Simulation summary

[transition-state theory on r²SCAN+rVV10] clean (111) surface of copper, reaction Hf(NMe2)4 → C8H23HfN4* + H* (by C-H scission; Hf(NMe2)4 = tetrakis(dimethylamido)hafnium) at a full inhibitor layer of acetic acid (bound by AcOH → C2H3O2* + ½ H2; 6.7 per nm²), less one molecule per cell,, 1.48 nm² surface unit cell, gas-phase pressure of 10 Pa (remark: not checked against measurements; with estimated vibrations): Arrhenius activation energy of the reaction from the adsorbed state at 250 °C = 1.11 eV, log10 of the attempt frequency for reaction from the adsorbed state in s⁻¹ at 250 °C = 9.9, base-10 logarithm of the unimolecular rate constant from the adsorbed state in s⁻¹ at 250 °C = -0.8, log10 of the reaction probability per surface collision at 250 °C = -12.4
[transition-state theory on ωB97M-V//r²SCAN+rVV10] non-crystalline SiO2 with 4.1 surface OH groups per square nanometer, reaction O-H* + SnCl4 → O-SnCl3* + HCl, 1.45 nm² surface unit cell, gas-phase pressure of 10 Pa (remark: r2SCAN+rVV10 missed its lab check on sticking probabilities; a lower path may exist; one patch of a glass that a learned potential made; the slab has a lower form): Arrhenius activation energy of the reaction from the adsorbed state at 250 °C = 0.76 eV, base-10 logarithm of the unimolecular rate constant from the adsorbed state in s⁻¹ at 250 °C = 4.4, log10(k_rev/s⁻¹) at 250 °C = 10.3, log10 of the reaction probability per surface collision at 250 °C = -5.7